{"compound": "trigonal CaPd₂AgZn₂", "space_group": "P-3m1", "method": "HSE03", "density of states within about 0.2 eV of the Fermi level [states/eV per atom]": 0.323, "shear modulus (Hill average) [GPa]": 24.37, "Young's modulus (Hill average) [GPa]": 65.15, "elastic constant C11 [GPa]": 130.8, "elastic constant C12 [GPa]": 82.22, "elastic constant C13 [GPa]": 41.19}
{"compound": "monoclinic SnSi₃C₆", "space_group": "Cm", "system": "pressure: 10 GPa", "method": "DFT (PBEsol)", "density of states within about 0.2 eV of the Fermi level [states/eV per atom]": 0.170}
{"compound": "rhombohedral dititanium nitride", "space_group": "R-3m", "system": "at the lattice parameters of Mo₂N", "method": "WC", "density of states within about 0.2 eV of the Fermi level [states/eV per atom]": 0.954, "mean Fermi velocity [10⁵ m/s]": 2.569}
{"compound": "tetragonal ScRh₂Si₂", "space_group": "I4/mmm", "system": "at the lattice parameters of ScCu₂Si₂", "method": "HISS", "density of states within about 0.2 eV of the Fermi level [states/eV per atom]": 0.297}
{"compound": "tetragonal Ti₃Pd₅", "space_group": "P4/mmm", "system": "biaxial ε∥ = -1.5%, (001) plane", "method": "r2SCAN meta-GGA", "density of states within about 0.2 eV of the Fermi level [states/eV per atom]": 0.672, "energy relative to the unstrained cell [meV/atom]": 5.525, "mean in-plane stress, positive in tension [GPa]": -3.720}
{"compound": "trigonal HfZrSe₃Te", "space_group": "P3m1", "system": "biaxial ε∥ = +1%, (0001) plane", "method": "r2SCAN meta-GGA", "density of states within about 0.2 eV of the Fermi level [states/eV per atom]": 0.110}
{"compound": "rhombohedral La₂CCl", "space_group": "R-3m", "method": "HSE06 hybrid DFT", "density of states within about 0.2 eV of the Fermi level [states/eV per atom]": 0.349, "mean Fermi velocity [10⁵ m/s]": 5.559}
{"compound": "hexagonal Cr₂AlB", "space_group": "P6₃/mmc", "system": "under uniaxial strain of -0.8% in the [11-20] direction", "method": "optB86b-vdW", "density of states within about 0.2 eV of the Fermi level [states/eV per atom]": 0.888}
{"compound": "TiTaMnNi", "space_group": "F-43m", "system": "on the lattice of TiTaMnIr", "method": "rMS-RPBEl", "density of states within about 0.2 eV of the Fermi level [states/eV per atom]": 1.015, "mean Fermi velocity [10⁵ m/s]": 2.469, "spin polarisation near the Fermi level [%]": -24.34, "largest spin moment on one atom [μB]": 0.527}
{"compound": "tetragonal MgLu₂Zn", "space_group": "P4/mmm", "system": "at the lattice parameters of MgLa₂Zn", "method": "DFT-LDA", "density of states within about 0.2 eV of the Fermi level [states/eV per atom]": 0.973, "mean Fermi velocity [10⁵ m/s]": 2.914}
{"compound": "NiCuSb2", "space_group": "P-3m1", "system": "-1% biaxial strain in the (11-20) plane", "method": "DFT (PBEsol)", "density of states within about 0.2 eV of the Fermi level [states/eV per atom]": 0.384, "mean Fermi velocity [10⁵ m/s]": 7.321, "energy relative to the unstrained cell [meV/atom]": 1.939, "mean in-plane stress, positive in tension [GPa]": -1.780}
{"compound": "monoclinic PbSi₃C₃Sn", "space_group": "Pm", "system": "biaxial ε∥ = +1%, (001) plane", "method": "DFT-LDA", "density of states within about 0.2 eV of the Fermi level [states/eV per atom]": 0.261, "energy relative to the unstrained cell [meV/atom]": 1.730, "mean in-plane stress, positive in tension [GPa]": 2.043}
{"compound": "hexagonal rhodium", "space_group": "P6₃/mmc", "method": "optB88-vdW", "density of states within about 0.2 eV of the Fermi level [states/eV per atom]": 1.450, "mean Fermi velocity [10⁵ m/s]": 4.246}
{"compound": "Zr3IrGa5", "space_group": "P-62m", "method": "r2SCAN meta-GGA", "density of states within about 0.2 eV of the Fermi level [states/eV per atom]": 0.360}
{"compound": "rhombohedral SrPtCuZn", "space_group": "R3m", "method": "HSEsol", "density of states within about 0.2 eV of the Fermi level [states/eV per atom]": 0.346, "mean Fermi velocity [10⁵ m/s]": 6.936}
{"compound": "tetragonal Y₂ScGaN", "space_group": "P4/mmm", "method": "optB88-vdW", "density of states within about 0.2 eV of the Fermi level [states/eV per atom]": 0.447}
{"compound": "trigonal manganese disulfide", "space_group": "P-3m1", "method": "PBEsol+SOC", "density of states within about 0.2 eV of the Fermi level [states/eV per atom]": 0.358, "largest spin moment on one atom [μB]": 2.874, "largest orbital moment on one atom, in size [μB]": 0.001, "measured": "MnS2 (Pa-3): ordered moment = 5 μB (for Mn, 4.2 K)"}
{"compound": "LaRh2Pt3", "space_group": "Cmmm", "method": "DFT (PBEsol)", "density of states within about 0.2 eV of the Fermi level [states/eV per atom]": 0.712, "shear modulus (Hill average) [GPa]": 89.04, "Young's modulus (Hill average) [GPa]": 232.8, "Drude plasma energy (mean over directions) [eV]": 4.798, "resistivity times mean free path, ρλ (mean over directions) [10⁻¹⁶ Ω m²]": 10.73, "Poisson's ratio (Hill average)": 0.307}
{"compound": "tetragonal TiAg", "space_group": "P4/mmm", "method": "HSE06 hybrid DFT", "density of states within about 0.2 eV of the Fermi level [states/eV per atom]": 1.022, "mean Fermi velocity [10⁵ m/s]": 4.583}
{"compound": "hexagonal TaSi", "space_group": "P-6m2", "method": "DFT-LDA", "density of states within about 0.2 eV of the Fermi level [states/eV per atom]": 0.390, "mean Fermi velocity [10⁵ m/s]": 6.744}
{"compound": "tetragonal TiAu₄", "space_group": "I4/m", "method": "DFT (PBEsol)", "density of states within about 0.2 eV of the Fermi level [states/eV per atom]": 0.685}
{"compound": "tetragonal AgLaCoAl₂", "space_group": "P4/mmm", "system": "at the lattice parameters of MgLaCoAl₂", "method": "DFT (PBEsol)", "density of states within about 0.2 eV of the Fermi level [states/eV per atom]": 0.676, "largest spin moment on one atom [μB]": 0.000}
{"compound": "triclinic TiAuCl₆", "space_group": "P-1", "system": "at the lattice parameters of ZrAuCl₆", "method": "DFT-LDA", "density of states within about 0.2 eV of the Fermi level [states/eV per atom]": 0.562, "largest spin moment on one atom [μB]": 0.000}
{"compound": "cubic Mg₃ZrAu₄", "space_group": "Im-3m", "method": "r2SCAN meta-GGA", "density of states within about 0.2 eV of the Fermi level [states/eV per atom]": 0.563}
{"compound": "CaMgScIn", "space_group": "F-43m", "method": "LDA (VWN)", "density of states within about 0.2 eV of the Fermi level [states/eV per atom]": 0.694, "mean Fermi velocity [10⁵ m/s]": 2.864}
{"compound": "rhombohedral V₃Mo₃Pd₂", "space_group": "R32", "method": "HSE06 hybrid DFT", "density of states within about 0.2 eV of the Fermi level [states/eV per atom]": 0.774}
{"compound": "trigonal Ge₂SSe₂Te", "space_group": "P3m1", "method": "rVV10", "density of states within about 0.2 eV of the Fermi level [states/eV per atom]": 0.455}
{"compound": "D0a MoNi₃", "method": "AM05", "density of states within about 0.2 eV of the Fermi level [states/eV per atom]": 0.787}
{"compound": "cubic ZrRuFeSn", "space_group": "F-43m", "system": "under uniaxial strain of +2.4% in the [110] direction", "method": "DFT-LDA", "density of states within about 0.2 eV of the Fermi level [states/eV per atom]": 0.174, "mean Fermi velocity [10⁵ m/s]": 2.150, "energy relative to the unstrained cell [meV/atom]": 7.054, "uniaxial stress, positive in tension [GPa]": 6.160}
{"compound": "tetragonal V₂IrCu", "space_group": "P4/mmm", "method": "DFT-LDA", "density of states within about 0.2 eV of the Fermi level [states/eV per atom]": 1.238, "mean Fermi velocity [10⁵ m/s]": 3.286}
{"compound": "trigonal WTa₂S₅Te", "space_group": "P3m1", "method": "HSE06+D3(BJ)", "density of states within about 0.2 eV of the Fermi level [states/eV per atom]": 0.616}
{"compound": "Mg5Pt3", "space_group": "Cmmm", "method": "r2SCAN meta-GGA", "density of states within about 0.2 eV of the Fermi level [states/eV per atom]": 0.284}